Calculated properties

Cd2SbAsS4Br2 (Cm)
functional: MACE-MPA-0 (machine-learned potential)
remark: doubtful: the cell and its end members may not have kept one structure
excess enthalpy over a mechanical mixture of C2/m CdAsS2Br and C2/m CdSbS2Br: 1.459 meV atom⁻¹